Simulation summary

Calculations on orthorhombic tantalum manganese phosphide TaMnP (Pnma) with DFT (r2SCAN) yield a mean Bader effective charge QB of Ta of 1.21 e, a mean Bader effective charge QB of Mn of 0.34 e and a mean Bader effective charge QB of P of -1.55 e.
Calculations on LaPdZn2Si (Imm2) with DFT (r2SCAN) yield a DOS at EF of 0.44 per eV per atom.